First-principles data

compound & case & functional & remark & 17O isotropic hyperfine interaction at the main spin-bearing atom, charge state 0 [MHz] \\
\hline
Mg_Ga near the a-HfO2/a-InGa3Zn2O8 interface & at a depth of 0.5 Å in amorphous InGa3Zn2O8 from interface 2, 4-fold coordinated by O & HSE06 & one site in one model; this method missed its lab check & -71.2 \\